DFT results

MoWGa4Sb2O16 [Immm] / DFT-r2SCAN (remark: doubtful: the cells may be in different spin or electronic states, so their differences needn't come from the stated change) / E_mix (ref. MoGa2SbO8 and WGa2SbO8, both Cmmm) 10.22 meV per atom